Simulation summary

Q: What does DFT-PBE give for PdTeSe (P21/c)?
A: The shortest distance between two atoms is 2.440 Å.